Task: estimate the r2SCAN meta-GGA result for La₃Cu₂Al₃ [Cmcm].
Answer: Vzz(Cu) 2.23 ×10²¹ V/m², (Vxx − Vyy)/Vzz at the Cu site 0.28, absolute value of eQV_zz/h at the copper nucleus 11.9 MHz and maximum copper nuclear quadrupole resonance (NQR) frequency 6.01 MHz

Q: What does r²SCAN+rVV10 give for SrLa2Te3 [Immm]?
A: The Vzz(Sr) is -0.50 ×10²¹ V/m², the (Vxx − Vyy)/Vzz at the Sr site is 0.24, the absolute value of eQV_zz/h at the strontium nucleus is 3.69 MHz, the maximum strontium nuclear quadrupole resonance (NQR) frequency is 0.612 MHz, the Vzz(La) is 0.97 ×10²¹ V/m² and the (Vxx − Vyy)/Vzz at the La site is 0.45.

Task: estimate the r2SCAN meta-GGA result for Ca2Zn4AlGe3 [P-4m2].
Answer: Vzz(Ca) 1.16 ×10²¹ V/m², (Vxx − Vyy)/Vzz at the Ca site 0.63, absolute value of eQV_zz/h at the calcium nucleus 1.14 MHz, maximum calcium nuclear quadrupole resonance (NQR) frequency 0.235 MHz, Vzz(Al) -3.20 ×10²¹ V/m² and (Vxx − Vyy)/Vzz at the Al site 0.00

Task: estimate the r2SCAN meta-GGA result for Sc13Al2 [P-1].
Answer: Vzz(Al) -0.81 ×10²¹ V/m², (Vxx − Vyy)/Vzz at the Al site 0.30, absolute value of eQV_zz/h at the aluminum nucleus 2.87 MHz and maximum aluminum nuclear quadrupole resonance (NQR) frequency 0.846 MHz

Q: What does r2SCAN meta-GGA give for Ba₂ZnB₆O₁₂ [P1̄]?
A: The Vzz(Zn) is 9.76 ×10²¹ V/m², the (Vxx − Vyy)/Vzz at the Zn site is 0.38, the absolute value of eQV_zz/h at the zinc nucleus is 28.8 MHz and the maximum zinc nuclear quadrupole resonance (NQR) frequency is 8.41 MHz.

Task: estimate the r²SCAN+rVV10 result for C₉H₄Cl₃IO [P1̄].
Answer: Vzz(O) 17.7 ×10²¹ V/m², (Vxx − Vyy)/Vzz at the O site 0.72, absolute value of eQV_zz/h at the oxygen nucleus 10.9 MHz, maximum oxygen nuclear quadrupole resonance (NQR) frequency 3.03 MHz, Vzz(I) 132 ×10²¹ V/m² and (Vxx − Vyy)/Vzz at the I site 0.04

Task: estimate the r2SCAN meta-GGA result for GdYAl₆ [P6̄m2].
Answer: Vzz(Gd) 3.63 ×10²¹ V/m², (Vxx − Vyy)/Vzz at the Gd site 0.03, absolute value of eQV_zz/h at the gadolinium nucleus 111 MHz, maximum gadolinium nuclear quadrupole resonance (NQR) frequency 55.7 MHz, Vzz(Y) 1.74 ×10²¹ V/m² and (Vxx − Vyy)/Vzz at the Y site 0.04

Task: estimate the r2SCAN meta-GGA result for Ca₂Rh₂Sb [C2/c].
Answer: Vzz(Sb) -6.72 ×10²¹ V/m², (Vxx − Vyy)/Vzz at the Sb site 0.55, absolute value of eQV_zz/h at the antimony nucleus 88.2 MHz and maximum antimony nuclear quadrupole resonance (NQR) frequency 25.1 MHz

Q: What does r2SCAN meta-GGA give for La₂Ni₂GeSi [P4mm]?
A: The Vzz(Ni) is 0.92 ×10²¹ V/m², the (Vxx − Vyy)/Vzz at the Ni site is 0.49, the absolute value of eQV_zz/h at the nickel nucleus is 3.61 MHz, the maximum nickel nuclear quadrupole resonance (NQR) frequency is 1.88 MHz, the Vzz(Ge) is 1.98 ×10²¹ V/m² and the (Vxx − Vyy)/Vzz at the Ge site is 0.00.

Task: estimate the r2SCAN meta-GGA result for Y₅AgAl₄ [P4/mmm].
Answer: Vzz(Ag) -1.45 ×10²¹ V/m² and (Vxx − Vyy)/Vzz at the Ag site 0.00

Q: What does r2SCAN meta-GGA give for CaFeZr₂N₄ [Cmcm]?
A: The Vzz(Zr) is 2.12 ×10²¹ V/m², the (Vxx − Vyy)/Vzz at the Zr site is 0.44, the absolute value of eQV_zz/h at the zirconium nucleus is 9.04 MHz and the maximum zirconium nuclear quadrupole resonance (NQR) frequency is 2.62 MHz.

Q: What does r2SCAN meta-GGA give for Ta₄Pt₅Ge₅ [I4̄]?
A: The Vzz(Ta) is 3.23 ×10²¹ V/m², the (Vxx − Vyy)/Vzz at the Ta site is 0.67, the absolute value of eQV_zz/h at the tantalum nucleus is 248 MHz and the maximum tantalum nuclear quadrupole resonance (NQR) frequency is 50.6 MHz.

Task: estimate the r²SCAN+U result for Rb₃Cu₂F₆ [I4/mmm].
Answer: Vzz(Cu) -10.4 ×10²¹ V/m², (Vxx − Vyy)/Vzz at the Cu site 0.00, absolute value of eQV_zz/h at the copper nucleus 55.1 MHz and maximum copper nuclear quadrupole resonance (NQR) frequency 27.5 MHz

Task: estimate the r2SCAN meta-GGA result for SrYGe₃ [Cmcm].
Answer: Vzz(Sr) -2.70 ×10²¹ V/m², (Vxx − Vyy)/Vzz at the Sr site 0.14, absolute value of eQV_zz/h at the strontium nucleus 19.9 MHz, maximum strontium nuclear quadrupole resonance (NQR) frequency 3.32 MHz, Vzz(Y) 0.97 ×10²¹ V/m² and (Vxx − Vyy)/Vzz at the Y site 0.94

Q: What does r2SCAN meta-GGA give for LiNiPaSe3 [P21/m]?
A: The Vzz(Li) is -0.022 ×10²¹ V/m², the (Vxx − Vyy)/Vzz at the Li site is 0.55, the absolute value of eQV_zz/h at the lithium nucleus is 0.021 MHz, the maximum lithium nuclear quadrupole resonance (NQR) frequency is 0.011 MHz, the Vzz(Ni) is 4.43 ×10²¹ V/m² and the (Vxx − Vyy)/Vzz at the Ni site is 0.12.

Task: estimate the r2SCAN meta-GGA result for Nb2PtAl [P4/mmm].
Answer: Vzz(Nb) -3.54 ×10²¹ V/m², (Vxx − Vyy)/Vzz at the Nb site 0.17, absolute value of eQV_zz/h at the niobium nucleus 27.4 MHz, maximum niobium nuclear quadrupole resonance (NQR) frequency 4.56 MHz, Vzz(Al) -2.04 ×10²¹ V/m² and (Vxx − Vyy)/Vzz at the Al site 0.00